According to rev-vdW-DF2, one Li atom on free-standing monolayer 1H-TaS2 with O in place of one S of the upper face (where it lands from below) has a Bader effective charge of Li, positive for electron loss of 0.90 e, an atomic moment of lithium by Hirshfeld analysis of 0.00 μ_B, a net magnetic moment (spin) of 0 μ_B, a shortest Li-S distance of 2.40 Å and a shortest Li-Ta distance of 3.09 Å.

At the r2SCAN+rVV10 level, single Li atom on free-standing ML 1H-MoS₂ with an in-plane S divacancy, both vacancies in the top face at adjacent sites (adatom binding site reached from the lower side) shows a Bader effective charge of Li, positive for electron loss of 0.91 e, an atomic moment of lithium by Hirshfeld analysis of 0.00 μ_B, a net magnetic moment (spin) of 1 μ_B, a shortest Li-S distance of 2.37 Å and a shortest Li-Mo distance of 3.03 Å.